First-principles data

GGA-PBEsol run on SrPbHf2O6 in No. 121, (1 0 0) face, 8.6 Å slab finished: surface energy = 1.31 J/m²
GGA-PBEsol run on ordered TaAs0.5P0.5 in No. 44, (0 1 0) face, 5.1 Å slab finished: surface energy = 2.91 J/m²